Calculated properties

## monoclinic hafnia, F-on-O substitution paired with interstitial H, on the O site with 3 Hf neighbours at a mean 2.08 Å, net spin 1 μB at charge +1 and 0 μB at charge 0, in a metastable form at charge +1
r2SCAN results
remark: one charge is never the lowest (negative U); one vibration describes it poorly; the host also self-traps holes; such barriers missed their lab check, and real ones can be far lower
classical thermal barrier for hole capture from the 1D configuration-coordinate model, starting charge state 0: 0.00 eV
non-radiative hole-capture barrier by Marcus theory, starting from charge state 0: 0.02 eV